Simulation summary

crystal & symmetry & system & functional & remark & result & expt. \\
\hline
CoCu$_2$Cl$_4$ & #121 & - & HSE03 & - & maximum site-projected spin moment 2.631 μB & - \\
MnSr$_2$O$_3$ & #15 & - & HSEsol & not the ground state & maximum site-projected spin moment 4.360 μB & - \\
CrSnInF$_6$ & #143 & - & DD-RSH-CAM & - & maximum site-projected spin moment 2.652 μB & - \\
AcFeO6Br & P312 & on the lattice of AcFeO6I & HSE12 & doubtful & maximum site-projected spin moment 2.133 μB & - \\
Al$_2$Mn & #123 & ferromagnetic alignment & HSE06 & doubtful & maximum site-projected spin moment 2.642 μB & - \\
IrAl2BiO8 & Cmmm & on the lattice of IrIn2BiO8 & r²SCAN & - & maximum site-projected spin moment 1.092 μB & - \\
AlCr$_2$YO$_6$ & #146 & R3-type order, 50% pairs of dissimilar atoms & PBEsol & not the ground state & maximum site-projected spin moment 2.549 μB; E$_{rel}$ (reference: R3 ordering, 100% unlike pairs) -2.762 meV per atom & - \\
beta-oxygen (O) & - & biaxially strained by +2% in the (0001) plane, cell otherwise fixed & LDA & - & maximum site-projected spin moment 0.568 μB; strain energy per atom 0.842 meV per atom; mean biaxial stress (tension positive) 0.428 GPa & - \\
T-phase FeBiO$_3$ & - & - & r²SCAN+rVV10 & - & maximum site-projected spin moment 3.935 μB; median photon energy hν for optical transitions 5.411 eV & FeBiO3 (R3c): ordered moment 3.8 μB (for Fe, approximate) \\
MnGeF$_4$ & #166 & - & LDA+U & - & maximum site-projected spin moment 4.684 μB & - \\
Rb2AgCrI6 & P-3m1 & - & r²SCAN & - & maximum site-projected spin moment 3.222 μB & - \\
Sr2Fe2O5 & Pbcm & +1.6% uniaxial strain along [010], other dimensions held & HSE06 & - & maximum site-projected spin moment 4.152 μB & unstrained Sr2Fe2O5 (Pnma): ordered moment 4.5 μB (for Fe, 77 K) \\